Zr2GeSiO8 (space group No. 6) | GGA-PBEsol | E_form: -2.76 eV/atom
ordered TiGa0.5Al0.5 (space group No. 47) | PET-OMAD-S (machine-learned potential) | E_form: -0.47 eV/atom
HfO2 (space group Pca21) | RPBE (remark: doubtful: it includes the strain energy of another functional's geometry) | E_form: -3.23 eV/atom [lab value: HfO2 (phase not stated): formation enthalpy = -266 kcal/mol (298 K)]
ordered Ta0.25Nb0.75 (space group No. 225) | PET-MAD-S 1.6 (machine-learned potential) | E_form: 0.00 eV/atom
CdCl2 (space group No. 115), 2D form, number of layers: 1 | r2SCAN+rVV10 | E_form: -1.21 eV/atom
SrAl4 (space group No. 139) | GGA-PBE (remark: doubtful: it includes the strain energy of another functional's geometry) | E_form: -0.27 eV/atom
Ge2SbScSe5 (space group No. 156), 2D form, number of layers: 1 | PET-OMat-S (machine-learned potential) (remark: doubtful: it includes the strain energy of another functional's geometry) | E_form: -0.61 eV/atom
ZrNb2CN2 (space group No. 139) | GGA-PBE (remark: doubtful: it includes the strain energy of another functional's geometry) | E_form: -1.15 eV/atom
ordered InSe0.5S0.5 (space group No. 164), 2D form, number of layers: 1 | PBEsol+D3 (remark: doubtful: it includes the strain energy of another functional's geometry) | E_form: -0.50 eV/atom
YTaS6 (space group No. 6) | GGA-PBE (remark: doubtful: it includes the strain energy of another functional's geometry) | E_form: -0.99 eV/atom
CsKH6SnO6 (space group No. 146) | DFT-LDA (remark: doubtful: it includes the strain energy of another functional's geometry) | E_form: -1.57 eV/atom
TaS2 (space group No. 166) | PBE+D3(BJ) | E_form: -1.15 eV/atom [lab value: TaS2 (hexagonal): formation enthalpy = -354 kJ/mol (298 K)]
orthorhombic tridymite (SiO2) (space group No. 20) | PBE+D3(BJ) (remark: doubtful: it includes the strain energy of another functional's geometry) | E_form: -2.81 eV/atom [lab value: SiO2 (alpha, P3121): formation enthalpy = -910.94 kJ/mol (298 K)]
ordered GeTe0.75Se0.25, 2D form | vdW-DF-cx (remark: doubtful: it includes the strain energy of another functional's geometry) | E_form: 0.04 eV/atom
2H β-GaSe, 2D form, number of layers: 1 | SCAN (remark: doubtful: it includes the strain energy of another functional's geometry) | E_form: -0.62 eV/atom
Mg2Zn3CdSSe5 (space group No. 156) | GGA-PBE | E_form: -0.86 eV/atom
Ti3MoSi4 (space group No. 6) | GGA-PBEsol | E_form: -0.72 eV/atom
Al3NPSb (space group No. 8) | r²SCAN | E_form: -0.59 eV/atom
Pt2PBr (space group No. 160), 2D form, number of layers: 1 | PBE+D3(BJ) | E_form: -0.11 eV/atom
CsRbH4P2O8 (space group Pm) | r2SCAN+D4 | E_form: -1.97 eV/atom
Hf2ZrTiN4Br4 (space group Fmm2) | PBE+D3(BJ) | E_form: -1.73 eV/atom
LaSi2NbO8 (space group No. 119) | GGA-PBE | E_form: -2.79 eV/atom
CrFeCoSi (space group No. 216) | GGA-PBE (remark: doubtful) | E_form: -0.24 eV/atom
BAs (space group No. 42), 2D form, number of layers: 1 | GGA-PBE (remark: doubtful: it includes the strain energy of another functional's geometry) | E_form: 0.36 eV/atom
wurtzite InAs (space group P63mc) | GGA-PBEsol | E_form: -0.19 eV/atom [lab value: InAs (F-43m): formation enthalpy = -58.6 kJ/mol (298 K)]
AgP2 (space group No. 14) | AM05 (remark: doubtful: it includes the strain energy of another functional's geometry) | E_form: -0.04 eV/atom [lab value: formation enthalpy = -11 kcal/mol (298 K)]
Sn2S3Se (space group C2/m), sheet, 1 layer | r2SCAN+D3(BJ) | E_form: -0.49 eV/atom
SrPd2Ge2 (space group I4/mmm) | PET-OMAD-S (machine-learned potential) | E_form: -0.74 eV/atom
TiSn2Si3O12 (space group No. 3) | SevenNet-0+D3(BJ) (machine-learned potential) | E_form: -2.39 eV/atom
Ni4Pt2GeSi5 (space group Pm) | DFT-LDA (remark: doubtful: it includes the strain energy of another functional's geometry) | E_form: -0.50 eV/atom
TiTaCAl (space group No. 160) | PET-MAD-S 1.6 (machine-learned potential) | E_form: -0.72 eV/atom
Hf4SeS3Te4 (space group No. 156) | DFT-LDA (remark: doubtful: it includes the strain energy of another functional's geometry) | E_form: -1.20 eV/atom